SnSi₄ [Imm2, No. 44], Pb replacing Sn (Pb(Sn)), 1 out of 10 / DFT-LDA / calculated energy gap between occupied and unoccupied states 0.000 eV
orthorhombic ZnGeN₂ [Pna2₁, No. 33], vanadium replacing Ge, 1 out of 8 / HSE06 hybrid DFT / calculated energy gap between occupied and unoccupied states 2.516 eV / net μ_spin per cell 1 Bohr magnetons / maximum site-projected spin moment 0.977 Bohr magnetons
LiLa₂AuO₂Te₂ [P4̄m2, No. 115], neutral La-on-Au antisite defect (La(Au)), supercell size: 32 atoms / DD-r²SCANH / calculated energy gap between occupied and unoccupied states 1.040 eV
Cd3Hg3S4Se2 [P3m1], neutral Se vacancy (next to 4 Hg), 36-atom cell / r²SCANh / calculated energy gap between occupied and unoccupied states 1.388 eV
Cd₃Zn₂S₄Te [C2, No. 5], Au replacing Cd (Au(Cd)) (site 1 of 3), 1 out of 9 / BEEF-vdW (remark: doubtful: the moment doesn't fit the electron count, so bands are partly filled on this k-mesh) / calculated energy gap between occupied and unoccupied states 0.000 eV
U3Sb4 [I-43d] / MS0 (remark: doubtful: the moment doesn't fit the electron count, so bands are partly filled on this k-mesh) / calculated energy gap between occupied and unoccupied states 0.000 eV
WMoSSe₃ [R3m, No. 160], neutral S interstitial (Sᵢ), supercell size: 24 atoms / r²SCAN+D3(BJ) (remark: doubtful: the cell, or its vacuum, may be too small for this result) / calculated energy gap between occupied and unoccupied states 0.182 eV
HfZrTiPd₂Ni₂As₄ [Pm, No. 6] / mBEEF / calculated energy gap between occupied and unoccupied states 0.000 eV
In₈P₃As₄Sb [R3m, No. 160], neutral vacancy on the P sublattice (V(P)) (site 1 of 3), supercell size: 48 atoms / HSE06 hybrid DFT / calculated energy gap between occupied and unoccupied states 0.000 eV
antiperovskite Sr₃SnO [Pm3̄m, No. 221] / HISS+SOC / calculated energy gap between occupied and unoccupied states 0.170 eV
In₃Ga₂Sb₅ [Cm, No. 8], Al replacing Ga (Al(Ga)), 1 out of 6 / DFT-LDA / calculated energy gap between occupied and unoccupied states 0.033 eV
Ag₂ZnSiO₄ [Pc, No. 7], Re replacing Zn (Re(Zn)), 1 out of 4 / HSE06 hybrid DFT (remark: doubtful: two programs disagree under PBEsol) / calculated energy gap between occupied and unoccupied states 1.450 eV / net μ_spin per cell 3 Bohr magnetons / maximum site-projected spin moment 1.642 Bohr magnetons
CdZn₇S₆Te₂ [Cm, No. 8], Bi replacing Te (Bi(Te)) (next to 1 Cd and 3 Zn), 1 out of 4 / AM05 / calculated energy gap between occupied and unoccupied states 0.000 eV
AgAlSnSe₄ [Imma, No. 74], P replacing Se (P(Se)) (next to 1 Ag, 2 Al and 1 Sn), 1 out of 16 / GGA-PBEsol / calculated energy gap between occupied and unoccupied states 0.000 eV
Ga₇AlP₄As₄ [P3m1, No. 156], Ge replacing As (Ge(As)) (site 4 of 4), 25% Ge doping / HSE06 hybrid DFT / calculated energy gap between occupied and unoccupied states 0.000 eV
Rb2Co2NiS4 [Fmmm], neutral Co vacancy, 36-atom cell / HSE06 hybrid DFT / calculated energy gap between occupied and unoccupied states 1.389 eV / net μ_spin per cell 9 Bohr magnetons / maximum site-projected spin moment 1.911 Bohr magnetons